First-principles data

We ran PBEsol+SOC on tetragonal Fe3CoMnNi in P4mm, #99 (-0.8% isotropic strain within the (001) plane) and found that its density of states within about 0.2 eV of the Fermi energy is 1.363 states/eV per atom, its highest spin moment of any atom is 2.698 μB and its maximum absolute site-resolved orbital moment m_orb is 0.067 μB.
We ran r2SCAN0 on Fr2HfH6 in P-3m1 and found that its theoretical minimum direct energy gap is 4.360 eV.
When cubic CrS2 in Fd-3m, #227 is calculated with DFT-LDA (remark: doubtful: it includes the strain energy of another functional's geometry), the energy relative to the 1T phase is 31.84 meV/atom.
When rhombohedral KAg2SbCl6 in R3, #146 is calculated with WC (remark: doubtful), the mh* (harmonic average over directions) is 3.044 m0.
When monoclinic Pb2CN2Cl2 in C2/m, #12 is calculated with r2SCAN meta-GGA, the theoretical minimum direct energy gap is 2.797 eV.
When monoclinic Ti5Au7 in C2/m, #12 is calculated with r2SCAN meta-GGA, the density of states within about 0.4 eV of the Fermi energy is 0.646 states/eV per atom, the degree of spin polarisation around EF is 21.68 % and the highest spin moment of any atom is 0.807 μB.
When CrNiAl2 in P4/mmm is calculated with r2SCAN meta-GGA, the lowest zone-center optical phonon frequency (negative if imaginary) is 193.3 cm^-1.
When monoclinic InGa2AlAs4 in Pm, #6 (uniaxial strain ∥ [100]: -0.75%) is calculated with PET-OMat-S (machine-learned potential), the E_strain is 0.401 meV/atom and the uniaxial stress σ (positive in tension) is -0.665 GPa.
Experimentally, Cu2GeSe3 (monoclinic) has a band gap of 0.78 eV. When monoclinic Cu2GeSe3 in Cm, #8 is calculated with PBEsol+D3(BJ), the theoretical Eg is 0.00 eV.
When ScO2 in C2/m is calculated with DFT-LDA, the formation energy from the elements is -3.35 eV per atom.
When tetragonal LaPtPdAl2 in P4/nmm, #129 is calculated with PET-OMat-S (machine-learned potential), the volume is 19.8 Å³/atom.
When Bi2FeAlO6 in P4/mmm is calculated with r2SCAN meta-GGA, the density of states within about 0.2 eV of the Fermi energy is 0.025 states/eV per atom, the degree of spin polarisation around EF is 72.94 % and the highest spin moment of any atom is 4.144 μB.